When a vacant O site near the interface of amorphous Al2O3 on bixbyite-phase In2O3(001) (2.5 Å into the bixbyite In2O3 from interface 2, total charge +1, reaction: H in the O vacancy → the vacancy + H on a nearby anion) is calculated with HSE06 (remark: one path at one site in one model; the products have a lower arrangement; not checked against measurements), the reverse barrier is 0.77 eV and the reaction energy (final less initial state) is 1.00 eV.
When a C DB with three Si nearest neighbours near the interface of SiO2/4H-SiC, polar faces (0.8 Å into the 4H-SiC from interface 2, the C face, (000-1), of 4H-SiC against SiO2, total charge +1, reaction: C-H + H in a bond of the channel → bare C + H2) is calculated with HSE06 (remark: one path at one site in one model; an end point may not be fully relaxed; more than one step, with one saddle converged; this method missed its lab check), the reverse barrier is 0.42 eV.
When the reaction SiH3Cl(g) → SiH2Cl* + H* (dissociative adsorption) at two neighbouring rebonded atoms at a step's foot (bare Si and bare Si) on clean Si(001)-2×1 with rebonded SB steps (4.73 nm² cell) is calculated with RPBE//r2SCAN+rVV10 (remark: r2SCAN+rVV10 missed its lab check on barriers; a structure isn't fully relaxed; its electronic state is in doubt; the steps were kept buckled, though a level form with spins is lower in some methods), the reverse barrier is 1.92 eV.
We ran HSE06 on V_O near the GeO2/Ge(001) interface (0.6 Å into the amorphous GeO2 from interface 1, total charge 0, reaction: Ge-Ge + HF → Ge-F + H-Ge) (remark: one path at one site in one model; the bonds that change differ from those named; may include a change elsewhere in the stack; the products have a lower arrangement; not checked against measurements) and found that its reverse barrier is 1.72 eV and its reaction energy (final less initial state) is -0.72 eV.
When a •N≡Si2Ga center near the Si3N4 interface with polar Al0.25Ga0.75N surfaces (1.5 Å into the amorphous Si3N4 from interface 1, the metal face, (0001), of Al0.25Ga0.75N against Si3N4, total charge 0, reaction: N• + H2 → N-H + H) is calculated with HISS (remark: one path at one site in one model; the bonds that change differ from those named; the released atom ends up bonded, not free; more than one step, with one saddle converged; not checked against measurements), the reverse barrier is 2.85 eV.
We ran ωB97M-V//r2SCAN+rVV10 on the ligand transfer F* + Ga(CH3)3 → CH3* + GaF(CH3)2, which hands CH3 to a top Al atom (originally bonded to 3 O and 3 F) on α-Al2O3(0001) slab with a fluorinated surface holding 15.3 F per nm² (1.37 nm² surface cell) (remark: r2SCAN+rVV10 missed its lab check on barriers; other bonds change too) and found that its reverse barrier (from the adsorbed products) is 0.45 eV and its overall barrier (largest rise from any state to a later one, desorption included) is 2.00 eV.
We ran RPBE//r2SCAN+rVV10 on the reaction O-Zr(NMe2)3* + H → O-Zr(NMe2)2* + HNMe2 (ligand's removal by a hydrogen atom; following O-H* + Zr(NMe2)4 → O-Zr(NMe2)3* + HNMe2; the grafted Zr is bonded to one O and one OH of the surface) on α-cristobalite SiO2(101) surface with a single-silanol density of 4.9 nm⁻² (1.63 nm² surface cell) (remark: not checked against measurements; a lower path may exist; other bonds change too) and found that its reverse barrier (from the adsorbed products) is 1.04 eV and its overall barrier (largest rise from any state to a later one, desorption included) is 0.49 eV.
We ran r2SCAN+rVV10 on a threefold-coordinated Ga atom with one dangling bond and three N neighbours, near the interface between SiO2 and the polar faces of Al0.25Ga0.75N (0.6 Å into the Al0.25Ga0.75N from interface 1, the metal face, (0001), of Al0.25Ga0.75N against SiO2, total charge 0, reaction: among the atoms of Ga• + HF, a step that breaks O-H and forms O-H) (remark: one path at one site in one model; a more direct path may be much lower; more than one step, with one saddle converged; not checked against measurements) and found that its reverse barrier is 0.55 eV.
When host-network oxygen near the interface of a-InGaZnO4 covered by a-Al2O3 (3.9 Å into the amorphous InGaZnO4 from interface 2, total charge +1, reaction: O-H → H on another O, sought towards the channel's middle) is calculated with r²SCAN (remark: one path at one site in one model; may include a change elsewhere in the stack; the products have a lower arrangement; not checked against measurements), the reverse barrier is 0.73 eV.
We ran HSE06 on a Si dangling bond (backed by two Si and one Ge, a model of the Pb1 centre) near the interface of SiO2 on strained Si0.75Ge0.25(001), lattice-matched in-plane to Si (1.0 Å into the Si0.75Ge0.25 from interface 1, total charge 0, reaction: Si-H + H2O → Si-OH + H2) (remark: one path at one site in one model; the products have a lower arrangement; not checked against measurements) and found that its reverse barrier is 1.49 eV and its reaction energy (final less initial state) is 0.65 eV.
We ran HISS on threefold-coordinated Si atom bonded to two Si and one O, close to the Al2O3/Si(001) interface (0.6 Å into the Si from interface 1, the upper (001) face of Si against Al2O3, total charge 0, reaction: Si• + NH3 → Si-NH2 + H) (remark: one path at one site in one model; the bonds that change differ from those named; the released atom ends up bonded, not free; not checked against measurements) and found that its reverse barrier is 0.39 eV.
We ran r²SCAN on host-network oxygen near the interface of a-InGa3Zn2O8 covered by a-Al2O3 (4.0 Å into the amorphous InGa3Zn2O8 from interface 1, total charge +1, reaction: O-H → H on another O, sought towards the channel's middle) (remark: one path at one site in one model; the products have a lower arrangement; not checked against measurements) and found that its reverse barrier is 0.42 eV and its reaction energy (final less initial state) is -0.38 eV.
When host-network oxygen near the interface of a-In3GaZn2O8 covered by a-HfO2 (5.5 Å into the amorphous HfO2 from interface 1, total charge +1, reaction: O-H → H on another O, sought towards the channel's middle) is calculated with r²SCAN (remark: one path at one site in one model; may include a change elsewhere in the stack; the products have a lower arrangement; not checked against measurements), the reverse barrier is 0.17 eV and the reaction energy (final less initial state) is 0.13 eV.
We ran r2SCAN+rVV10 on an O vacancy near the interface of amorphous SiO2 on monolayer MoS2 (2.5 Å into the amorphous SiO2 from interface 1, total charge +1, reaction: Si-H-Si → Si-Si + H on a nearby anion) (remark: one path at one site in one model; may include a change elsewhere in the stack; the products have a lower arrangement; not checked against measurements) and found that its reverse barrier is 2.03 eV and its reaction energy (final less initial state) is 0.76 eV.
We ran rev-vdW-DF2//r2SCAN+rVV10 on the reaction O-H* + MoO2Cl2 → O-MoO2Cl* + HCl (first ligand exchange) on a-HfO2 with 6.7 OH/nm² (1.19 nm² surface cell) (remark: r2SCAN+rVV10 missed its lab check on barriers; one patch of a glass that a learned potential made; other bonds change too; the saddle may be that of another motion) and found that its reverse barrier (from the adsorbed products) is 0.31 eV and its overall barrier (largest rise from any state to a later one, desorption included) is 1.08 eV.
We ran HSE06 on an O vacancy near the interface of amorphous SiO2 on amorphous InGaZnO4 (model 2) (1.2 Å into the amorphous InGaZnO4 from interface 1, total charge 0, reaction: the O vacancy + H2 → 2 H on its cations) (remark: one path at one site in one model; an end point may not be fully relaxed; the products have a lower arrangement; not checked against measurements) and found that its reverse barrier is 0.93 eV and its reaction energy (final less initial state) is 0.18 eV.